{"formula": "wurtzite GaN", "case": "B_Ga-As_N pair, charge 0, Cs symmetry, local vibrational mode: the 2nd highest of 5", "xc": "r2SCAN", "remark": "may lie within the host's longitudinal optical band", "harmonic wavenumber [cm-1]": 760, "harmonic wavenumber (¹⁰B in place of ¹¹B at the defect's B) [cm-1]": 774, "harmonic wavenumber (¹⁵N in place of ¹⁴N at an N 1.65 Å from the defect's B) [cm-1]": 756}
{"formula": "H₂O(ads) → OH(ads) + H(ads) on Mo(110) at a N(CH₃)₂ precoverage of 4.5 nm⁻²", "case": "1.12 nm² of surface per periodic cell", "xc": "RPBE//rev-vdW-DF2", "remark": "the layer rearranges into a higher form than its reference, and a lower one may exist; it binds differently on the clean surface", "energy of the transition state less that on the clean surface, both relative to the gas [eV]": 0.55}
{"formula": "MgO(111) after fluorination, with 13.1 bridging F/nm², plus 4.4 HF/nm² adsorbed", "case": "reaction HF(g) → HF(surface, split or whole), simulation cell with a 0.92 nm² cross-section parallel to the surface", "xc": "HSE06//r²SCAN+rVV10", "remark": "not checked against measurements; a rebuilt layer, which a real surface needn't reach", "mean reaction energy (from zero up to this coverage) [eV]": -0.95, "mean reaction energy (from 2.2 per nm² up to this coverage) [eV]": -1.72}
{"formula": "As diffusion along the Rh(111)/Al-terminated α-Al₂O₃(0001) coincidence interface", "case": "commensurate 3:1 interface supercell, rotated 30°, Al₂O₃ strained -2.2%/-2.2%", "xc": "RPBE", "remark": "the same calculation in r2SCAN missed its lab check; an idealized interface; the cell's two interfaces act on each other across the thin layer", "segregation energy from its most stable site in bulk Rh (negative if bound) [eV]": -0.60}
{"formula": "N_O defect near the interface between amorphous Al₂O₃ and the amorphous In₃GaZn₂O₈ beneath it", "case": "at a depth of 5.3 Å in amorphous Al₂O₃ from interface 1, 4-fold coordinated by Al", "xc": "TASK", "remark": "one site in one model; shallow levels aren't counted", "stable charge with the Fermi level at the VBM of amorphous In3GaZn2O8 [e]": 1, "stable charge with the Fermi level at the CBM of amorphous In3GaZn2O8 [e]": -1}
{"formula": "Co adatom on pseudomorphic 2 ML Ni/Cu(100)", "xc": "PBEsol", "remark": "the added element's arrangement is assumed", "distance to the nearest Ni atom (at its lowest site) [Å]": 2.26, "height above the clean surface's outermost atom (at its lowest site) [Å]": 1.36, "Bader charge (at its lowest site) [e]": 0.14, "magnitude of its Hirshfeld spin moment (at its lowest site) [μB]": 2.13}
{"formula": "tungsten (110) surface with half a monolayer of oxygen adsorbed in three-fold hollows in a (2×1) pattern", "case": "reaction H2O → OH* + H* (dissociative adsorption), cell cross-section 1.13 nm² parallel to the surface", "xc": "r²SCAN+rVV10", "remark": "this method missed its lab check on barriers", "activation barrier (from the adsorbed state) [eV]": 0.42, "transition-state energy (relative to the separated reactants) [eV]": -0.32, "reverse barrier [eV]": 0.16}
{"formula": "Zn4SeS3", "sg": "P-43m", "case": "interstitial C, an ordered alloy", "xc": "DD-RSH-CAM", "remark": "a lower state may be missing; this method missed its lab check on levels", "emission width at 300 K (electron capture at charge +1) [eV]": 0.51}
{"formula": "gas-phase conversion of RhF₅I to RhF₄I₂ via protonolysis by HI with release of HF", "xc": "PBE0-D3(BJ)//ωB97X-D3(BJ)", "remark": "the same calculation in ωB97M-V missed its lab check on transition metals' reaction enthalpies; spin-contaminated; a ground state's spin is unsure; a species has a lower, rearranged form", "reaction enthalpy at 298 K [kJ/mol]": -152.6}
{"formula": "monoclinic As₂Se₃", "case": "Au_As defect, 4e site, 3-fold Se coordination, ⟨d⟩ = 2.43 Å", "xc": "HSE06", "distance from the Au atom to its nearest neighbour, Se (charge -2) [Å]": 2.43, "displacement of the Au atom from the lattice site (charge -2) [Å]": 1.32}
{"formula": "wurtzite ZnO", "sg": "P6₃mc, No. 186", "case": "Hᵢ-N_O pair, M_tot = 1 μ_B at q = +3, M_tot = 0 μ_B at q = +2", "xc": "HSE06", "remark": "one charge is never the lowest (negative U); the pair isn't bound at some charges", "mass-weighted displacement ΔQ between the charge states (+3/+2) [amu^½ Å]": 3.11, "largest displacement of an atom between the charge states (+3/+2) [Å]": 0.20}
{"formula": "BN", "sg": "F-43m, No. 216", "case": "Hᵢ-Mg_B pair, charge 0, atom: Mg with 4 N at 1.82 to 1.84 Å, part of the defect", "xc": "r²SCAN ΔSCF", "remark": "such values missed their lab check, which had only other elements; the frozen core may make Mg's shifts 10 to 20% too large", "core-level Mg 2p binding-energy shift (relative to Mg on B's site at charge -1) [eV]": 1.43, "initial-state part of the Mg 2p shift (relative to Mg on B's site at charge -1) [eV]": 1.38, "final-state (screening) part of the Mg 2p shift (relative to Mg on B's site at charge -1) [eV]": 0.05}
{"formula": "corundum (Al₂O₃)", "case": "Zr_Al-C_Al pair, charge +1, spin 1/2, about C3 symmetry, nucleus: Al with 6 O at 1.77 to 2.21 Å, 3.0 Å from the atom with the most spin, mean of 3 alike", "xc": "PBEsol on HSE06 geometries", "remark": "this charge is never the stable one", "net spin on the atom (in its Voronoi cell) [electrons]": 0.004}
{"formula": "(101)-oriented α-cristobalite SiO₂ with a single-silanol surface concentration of 4.9 × 10¹⁴ cm⁻²", "case": "F atom (bonded to Si of the surface) of adsorbed atomic F, surface concentration Γ = 0.61 nm⁻²", "xc": "HSE06 ΔSCF on r²SCAN+rVV10 geometries", "remark": "not checked against measurements; at best metastable, as a reacted form is lower; a bond of the surface opens", "core-level F 1s binding-energy shift (relative to F bonded to H in gaseous HF) [eV]": -2.05}
{"formula": "C diffusion along the coincidence-site-lattice interface between Mo(110) and Ru(0001)", "case": "CSL-type match of 15:16 surface cells, in-plane rotation 24.7°, Ru strain 3% and 0.9%", "xc": "PBEsol", "remark": "the same calculation in r2SCAN missed its lab check; an idealized interface", "segregation energy from its most stable site in bulk Mo (negative if bound) [eV]": -1.23}
{"formula": "amorphous In-Ga-O with In:Ga = 2:1", "case": "O atom (bonded to 3 In and 1 Ga at 2.01 to 2.37 Å), pristine, quenched model 4", "xc": "r2SCAN", "remark": "such values missed their lab check; a learned potential made the glass", "quadrupole coupling C_Q of ¹⁷O [MHz]": 1.99, "field-gradient asymmetry η": 0.65}